Within r²SCAN, the P_Se defect in Zn4SeS3 (space group P-43m) (an ordered alloy) is found to have a net atomic charge of P from Bader analysis, defect charge state -1 of -0.93 e.